DFT results

## S on Si's site near the interface of pseudomorphic Si0.75Ge0.25 on Si(001), d = 2.1 Å from interface 1 into Si0.75Ge0.25, NN: 4 Si
hybrid DFT (HSE06) results
remark: one site in one model; this method missed its lab check
vertical CTL from q = +1 to q = 0 with respect to the Si0.75Ge0.25 VBM: 0.73 eV
relaxation energy after the vertical transition from charge +1 to 0: 0.04 eV
vertical CTL from q = 0 to q = +1 with respect to the Si0.75Ge0.25 VBM: 0.63 eV
relaxation energy after the vertical transition from charge 0 to +1: 0.06 eV
configuration coordinate displacement ΔQ for the +1/0 transition: 2.8 amu^½ Å

## near-interface Ge vacancy in SiO2/Si0.75Ge0.25(001) (Si0.75Ge0.25 pseudomorphic to Si), 6.1 angstroms inside the Si0.75Ge0.25 from interface 2, at a site with 1 Ge and 3 Si bonds
hybrid DFT (HSE06) results
remark: one site in one model; a nearby site is lower; a lower state of another sort isn't counted; not converged with the cell's size; this method missed its lab check
vertical CTL from q = 0 to q = -1 with respect to the Si0.75Ge0.25 VBM: 0.63 eV
relaxation energy after the vertical transition from charge 0 to -1: 0.18 eV
vertical CTL from q = -1 to q = 0 with respect to the Si0.75Ge0.25 VBM: 0.26 eV
relaxation energy after the vertical transition from charge -1 to 0: 0.20 eV
configuration coordinate displacement ΔQ for the 0/-1 transition: 2.8 amu^½ Å